Simulation summary

LiC5 (space group Cmmm), spin-orbit: if heavy
functional: r2SCAN with the coupling to phonons
linear specific heat coefficient γ_el (r2SCAN, incl. any SOC correction): 3.03 mJ/(mol K²)